DFT results

compound & functional & remark & result \\
\hline
CH$_{2}$C(C)O(a) → CH$_{2}$(a) + CCO(a) on the ruthenium (0001) surface & harmonic transition-state theory on optB88-vdW//rev-vdW-DF2 & the same calculation in rev-vdW-DF2 missed its lab check on barriers & log10(k$_{1}$/s⁻¹), forward step, T = 200 °C 8.1; log10(k$_{1}$/s⁻¹), forward step, T = 300 °C 9.1; log10(k$_{1}$/s⁻¹), forward step, T = 400 °C 9.8; log10 of the reverse reaction rate per site in s⁻¹ at unit coverages and 300 °C 4.6 \\
MoO$_{2}$Br$_{2}$* + Si* -> MoO$_{2}$Br* + SiBr* on Mo (111) & harmonic transition-state theory on rev-vdW-DF2 & this method missed its lab check on barriers; a reactant or product has no intact minimum & log10 of the forward rate constant in site⁻¹ s⁻¹ at 200 °C and unit coverages 2.4; log10 of the forward rate constant in site⁻¹ s⁻¹ at 300 °C and unit coverages 4.1; log10 of the forward rate constant in site⁻¹ s⁻¹ at 400 °C and unit coverages 5.3 \\